DFT results

formula; symmetry; system; method; remark; result
the reaction Ni(dmap)* → Ni(CH3N(CH3)CH2C(CH3)O)* + H* on Al/Ni-terminated NiAl(110); -; dmap: 1-dimethylamino-2-propoxide; harmonic transition-state theory on rev-vdW-DF2; "this method missed its lab check on barriers; the barrier may be too low, as DFT didn't follow the whole path"; "log10 of the forward rate constant in s⁻¹ (200 °C) 3.5; log10 of the forward rate constant in s⁻¹ (300 °C) 5.2; log10 of the forward rate constant in s⁻¹ (400 °C) 6.4; log10 of the backward rate constant in s⁻¹ (300 °C, per site at unit coverages) 9.6"
elementary step *HI → *H + *I on the Si-terminated (111) surface of NiSi₂; -; -; harmonic transition-state theory on optB88-vdW//rev-vdW-DF2; the same calculation in rev-vdW-DF2 missed its lab check on barriers; "log10 of the forward rate constant in s⁻¹ (200 °C) 11.1; log10 of the forward rate constant in s⁻¹ (300 °C) 11.3; log10 of the forward rate constant in s⁻¹ (400 °C) 11.5; log10 of the backward rate constant in s⁻¹ (300 °C, per site at unit coverages) -0.1; log10 of the reaction probability per collision from the gas (300 °C) -0.7"
hydrogenated amorphous silicon carbonitride (SiCN:H) with 21% H (modelled as Si46N32C26H28); -; reaction Si-H + NH3 → Si-NH2 + H2 of one molecule with one Si-H bond, at one 1.49 Å bond picked for a low transition state, with the attacked Si bonded to 1 H and 3 C, and the leaving H to 1 Si; r²SCAN on r²SCAN+rVV10 geometries; "not checked against measurements; the glass is a bond-switching model; this glass's gap and easiest reactions may be those of defects"; energy of the molecule beside the bond before it reacts (relative to the free gas and the empty glass) -0.15 eV
polar orthorhombic (Pca21) HfO2 with Sr on 3.12% of the cation sites and compensating vacancies on 1.56% of the O sites; -; (111) film at 0% biaxial strain, one quasi-random Hf31SrO63 cell, single domain, axis 1 the long one and 3 along the polarization as counted from fluorite; DFT-LDA; not checked against measurements; "elastic constant C44 92 GPa; elastic constant C55 93 GPa; elastic constant C66 129 GPa"
wurtzite cadmium sulphide; P6₃mc, no. 186; hafnium replacing cadmium; HSE06 hybrid DFT; a further charge may be stable; "highest stable charge 2 e; lowest stable charge 0.00 e"
interstitial O in amorphous InGaZnO4 (cooled at 3 K/ps); -; at a site where it rests at charge 0 as a peroxide ion, with O bonded to Ga at 2.06 Å, In at 2.37 Å, In at 2.44 Å, and O bonded to Ga at 1.86 Å, In at 2.44 Å, Fermi level at the conduction band minimum, against ½O2; HSE06 hybrid DFT; "a learned potential made the glass; not checked against measurements, and a related check on crystals missed; one site in one model"; formation energy (charge -2) -0.98 eV
single Ru adatom on the W(110) surface whose outermost layer is one-quarter Mg; -; -; DFT (PBEsol); "not checked against measurements; the added element's arrangement is assumed"; "hopping diffusion barrier in the easiest direction 2.111 eV; barrier for exchange with a surface atom 1.997 eV"
gaseous C2F3Cl; -; name: chlorotrifluoroethylene; binary-encounter-Bethe (BEB) theory on Hartree-Fock orbitals with an ωB97M-V threshold; -; peak total electron-impact ionization cross section 8.48 Å²